According to RPBE on rescaled rev-vdW-DF2 geometries, fluorine out-diffusion at the Si-terminated C49-TiSi₂(021) surface (axes a < c < b, 1.2 F atoms/nm², from its most stable site 2.37 to 4.73 Å deep to that up to 2.37 Å deep) (remark: not checked against measurements; the real surface would probably be partly covered by its own adatoms; metastable, as a structure with a displaced host atom lies lower; a lower route may have been missed) has an Ea (overall, without ZPE) of 0.00 eV.
According to ωB97M-V//r²SCAN+rVV10, the reaction OH* + HCOOH → O2CH* + H2O (surface group's replacement) on hydroxylated wurtzite ZnO(0001) surface with a bridging OH density of 5.6 nm⁻² (cell cross-section 1.08 nm² parallel to the surface) (remark: not checked against measurements; no saddle was found; the polar slab has an unscreened field; the product isn't quite the equation's) has an overall barrier height, largest energy difference between any state and a later, higher one, counting desorption of 1.08 eV.
At the r²SCAN+rVV10 level, the etch step *Hf + *OH + HF(g) → *Hf-F + H2O(g) (HF turning OH into H2O; once the site has reacted with 1 HF) on adsorbate-free amorphous HfO₂ (simulation cell with a 1.19 nm² cross-section parallel to the surface) (remark: not checked against measurements; a higher saddle may lie on the way; one patch of a glass that a learned potential made) shows a maximum energy climb along the path through desorption, from any state to a later one of 0.52 eV.
According to RPBE on rescaled rev-vdW-DF2 geometries, near-surface diffusion of atomic P into the Mo(111) slab (1.9 P/nm², surface → subsurface (2.15–4.3 Å), most stable sites) (remark: not checked against measurements; run without spin, though it may be magnetic; the saddle leads to a state with a displaced host atom) has an Ea (overall, without ZPE) of 5.57 eV.
According to rev-vdW-DF2//r²SCAN+rVV10, the etch step (*O)SnF3 + H2O(g) → *OH + SnF3(OH)(g) (H2O breaking the last Sn-O back bond; once the site has reacted with 2 HF; Sn in place of the reacting Si atom; the site also has a dative bond to *OH) on hydroxylated α-cristobalite SiO₂(101) (4.9 OH/nm², single silanols) (computational cell spanning 1.63 nm² in the surface plane) (remark: r2SCAN+rVV10 missed its lab check on barriers; a better way to the gas may need less; a higher saddle may lie on the way; other bonds change too; the saddle may be that of another motion) has an overall activation barrier including desorption (largest uphill energy difference from any state to a later one) of 2.11 eV.
According to RPBE on rescaled rev-vdW-DF2 geometries, outward diffusion of H at the Al/Ru-terminated RuAl(110) surface (the most weakly bound atom of an adsorbed layer of 10.5 H atoms/nm² (8 per cell), with the others left on the surface, from its most stable site up to 2.15 Å deep to that on the surface) (remark: not checked against measurements) has an Ea (overall, without ZPE) of 0.06 eV.
According to HSE06-D3(BJ)//r²SCAN+rVV10, the reaction O-H* + Zr(NEtMe)4 → O-Zr(NEtMe)3* + HNEtMe (first ligand exchange) on hydroxylated hexagonal La₂O₃(0001) at a coverage of 10.0 OH per nm² (cell cross-section 1.20 nm² parallel to the surface) (remark: r2SCAN+rVV10 missed its lab check on barriers; crowded by its periodic images; includes a rearrangement after desorption) has an overall barrier height, largest energy difference between any state and a later, higher one, counting desorption of 0.21 eV.
According to rev-vdW-DF2, S penetration into stepped Ru(101̄5) (1.0 sulfur atoms nm⁻², surface to subsurface (depth ≤ 2.15 Å), most stable site in each region) (remark: not checked against measurements; the saddle leads to a state with a displaced host atom) has an Ea (overall, without ZPE) of 4.78 eV, a zero-point vibrational energy (ZPVE) correction to the barrier height of 0.01 eV and a pre-exp. factor (300 °C) of 2e+12 s⁻¹.
At the BEEF-vdW on rescaled rev-vdW-DF2 geometries level, H diffusing outward at the Cu(100) surface (adsorbate density 10.2 H nm⁻² (6/cell), subsurface-to-surface path of the weakest-bound atom between its lowest-energy sites, initial depth up to 2.15 Å, remaining adsorbates on the surface) (remark: not checked against measurements; a host atom moved far off its site; metastable, as a structure with another adatom moved lies lower; the saddle leads to a state with another adatom moved) shows an Ea (overall, without ZPE) of 0.00 eV.
At the RPBE on rescaled rev-vdW-DF2 geometries level, outward B diffusion at the Ni-terminated (100) surface of δ-Ni₂Si (b < a < c, 1.9 × 10¹⁴ cm⁻² B, initial state the most stable site at 2.15–4.3 Å, final state the most stable site up to 2.15 Å deep) (remark: not checked against measurements; a host atom moved far off its site; metastable, as a structure with a displaced host atom lies lower; a whole plane shifted sideways, so it may depend on the slab's size) shows an Ea (overall, without ZPE) of 0.38 eV.
According to rev-vdW-DF2, inward diffusion of P at the Rh(111) surface (1.8 P atoms/nm², from its most stable site on the surface to that 2.15 to 4.3 Å deep) (remark: not checked against measurements; the saddle leads to a state with a displaced host atom) has an Ea (overall, without ZPE) of 3.85 eV, a zero-point vibrational energy (ZPVE) correction to the barrier height of 0 eV and a pre-exp. factor (300 °C) of 3.6e+12 s⁻¹.
At the RPBE//r²SCAN+rVV10 level, the ligand transfer F* + TiCl4 → Cl* + TiFCl3, which hands Cl to a top Ga atom (originally bonded to 6 F) on sixfold-coordinated site on GaF₃(011̄2) (simulation cell with a 2.01 nm² cross-section parallel to the surface) (remark: r2SCAN+rVV10 missed its lab check on barriers; a higher saddle may lie on the way; a more strongly bound state lies off this path; the saddle covers only part of the step; the saddle may be that of another motion) shows a maximum energy climb along the path through desorption, from any state to a later one of 0.65 eV.